Simulation summary

VMnNaO4 (Pnma) / r2SCAN+U / size of the bipolar splitting 0.00 eV
Ba2VSi2O8 (P4bm) / r2SCAN+U / size of the bipolar splitting 0.00 eV
V2MnAg2SrO8 (C2/c) / r2SCAN+U / size of the bipolar splitting 0.05 eV
V2CrCsO7 (P2/c) / r2SCAN+U / size of the bipolar splitting 0.00 eV